Calculated properties

r2SCAN+rVV10 run on Mn5FeAl2 in P-4m2, no. 115 finished: magnetic moment = 0.22 μB/atom
HSE06+D3 run on MnFe2O2F4 in P42/mnm, no. 136 finished: magnetic moment = 0.00 μB/atom
r2SCAN+U run on Fr5Co2O7 in Pc finished: volume = 25.5 Å³/atom
PET-MAD, by heating in classical dynamics run on TiSi5O12 in P1, no. 1, temperature: 1200 finished: temperature of its mean structure's first change of symmetry in dynamics under a universal potential = 938 K
GGA-PBE run on Cs2KInBi2 in Ibam, no. 72 finished: theoretical least direct gap = 0.29 eV
HSE run on K4NiO4 in I-4, no. 82 finished: volume = 19.1 Å³/atom
HSE run on KCaMoF5 in Pmmm, no. 47 finished: volume = 20.3 Å³/atom
r²SCAN run on FeB-type zirconium monogermanide finished: magnetic moment = 0.00 μB/atom
r²SCAN run on LaRhSiH in P4/nmm, no. 129 finished: formation energy = -1.00 eV/atom
r²SCAN run on PaB12 in Fm-3m, no. 225 finished: magnetic moment = 0.00 μB/atom
r²SCAN run on NiPd2Hg in P4/mmm finished: volume = 15.2 Å³/atom
r2SCAN+U+rVV10 run on Sr3CrO5 in Pmmm, no. 47 finished: magnetic moment = 0.00 μB/atom
r2SCAN+rVV10 run on TlMn3O6 in Cm finished: formation energy = -1.88 eV/atom
GGA-PBE run on Ag3F14 in I4/m, no. 87 finished: volume = 17.6 Å³/atom
r²SCAN run on Ba4Cu2Hg2O9 in Pmmm, no. 47 finished: largest atomic moment = 0.76 μB, magnetisation = 0.00 T, size of the spin polarisation at Fermi level = 0.0 %, lead of parallel spins over the best other order = -12 meV per magnetic atom
r2SCANh run on BeCrF4 in C2/c, no. 15 finished: magnetic moment = 0.67 μB/atom
r2SCANh run on Mg2MnO3 in P-3m1 finished: largest atomic moment = 4.20 μB, magnetisation = 0.00 T, lead of parallel spins over the best other order = -86 meV per magnetic atom
G0W0 from HSE06 run on Rb2O2 (rubidium peroxide) in Cmce, no. 64, start: HSE06 finished: least direct gap by G0W0 from HSE06 = 5.20 eV, excess of the least direct gap over the band gap by G0W0 from HSE06 = 0.00 eV
GGA-PBE run on Y2ReIr3B4 in C2 finished: shear modulus = 48.1 GPa, Young's modulus = 133 GPa
r2SCAN+U+V run on LiAgCrF6 in C2/c, no. 15, element: Cr finished: mean U by linear response in r2SCAN = 5.78 eV, mean V to the ligands by linear response in r2SCAN = 1.41 eV
r²SCAN run on NbFeCoGe in F-43m finished: magnetic moment = 0.50 μB/atom
r2SCAN+rVV10 run on Fe(OH)Cl2·H2O in P1 finished: formation energy = -1.15 eV/atom
r²SCAN run on SrPa2O6 in P63/mcm, no. 193 finished: volume = 17.7 Å³/atom
r²SCAN run on TiNiSi-type MnCoSi finished: density = 6.55 g/cm³, energy above competing phases = -11 meV/atom, cohesive energy = 4.67 eV/atom, states at Fermi level = 0.22 per eV per atom
r²SCAN run on GdRuB4 in Cmmm, no. 65 finished: volume = 10.3 Å³/atom
HSE run on MgFe2O4 (magnesium ferrite) in Cmcm, no. 63 finished: theoretical band gap = 3.15 eV
r2SCAN+U run on FeSbO4 in I41md finished: largest atomic moment = 4.00 μB, magnetisation = 0.00 T, lead of parallel spins over the best other order = -102.1 meV per magnetic atom
diffusion Monte Carlo on cohesion (with LDA's fixed nodes, against r2SCAN) run on Mg3TeO6 in R-3 finished: correction by diffusion Monte Carlo to the cohesive energy = -0.21 eV per atom
GGA-PBEsol run on TcRhGeAs in Pmc21, no. 26 finished: formation energy = -0.36 eV/atom
HSE run on Li2CaSnS4 in I-42m finished: theoretical least direct gap = 3.65 eV
r²SCAN run on RbPF6 (rubidium hexafluorophosphate) in P63mc, no. 186 finished: formation energy = -3.00 eV/atom
r²SCAN run on KScBr4 in P-1, no. 2 finished: formation energy = -1.99 eV/atom